Calculated properties

- ordered In0.25Al0.75P0.75As0.25 (#8), (010) face, film thickness 9.9 Å: N12-SX calculated direct band gap 1.869 eV
- HfSnS2Te2 (#10), 2D sheet, 1 monolayer: rev-vdW-DF2 cleavage energy 0.3 J/m2
- ordered In0.6Ga0.4P (#5), Ge(P) (site 1 of 3), 1 out of 15: r²SCAN+D3(BJ)-ATM substitutional energy 1.8 eV
- YNiIn (#157), Hf(Y), 1 out of 9: HSE06 density of electronic states g(E) within roughly 0.4 eV on either side of the Fermi level 0.507 states/eV per atom
- TcP3 (#62), (010) face, film thickness 4.6 Å: r²SCAN+SOC (remark: doubtful: it includes the strain energy of another functional's geometry) specific surface energy 1.6 J/m2
- Fe6PdNi5 (#65), O(i)×, 36-site supercell: PBEsol (remark: doubtful) net spin magnetization integrated over the cell 57.76 Bohr magnetons
- SrS2O6 (#146), 2D sheet, 1 monolayer: SevenNet-0+D3(BJ) (machine-learned potential) cleavage energy 0.1 J/m2
- Ru6IrAg (P4/mmm), neutral Ir-on-Ag antisite, 32-atom cell: PBEsol density of electronic states g(E) within roughly 0.4 eV on either side of the Fermi level 1.101 states/eV per atom
- ScBi2Se3SCl (#8): r²SCAN (remark: doubtful: it includes the strain energy of another functional's geometry) ScBi2S4Cl–ScBi2Se4Cl mixing energy (C2/m endmembers as reference) -2.299 meV per atom
- Ag2Cu3 (#139): PBEsol minimum optical phonon frequency ω_min at the Γ point (imaginary modes negative) 89.99 cm-1
- La2IrRhP2O2 (#115): r²SCAN lattice parameter a 4.021 angstrom, cell parameter along the c axis 8.612 angstrom
- Ru2CoAl3 (P-3m1), (11-20) surface, 10.4 Å film: SOGGA density of electronic states g(E) within roughly 0.2 eV on either side of the Fermi level 0.825 states/eV per atom, spin polarization ratio near the Fermi energy -34.39 %, maximum site-projected spin moment 1.018 Bohr magnetons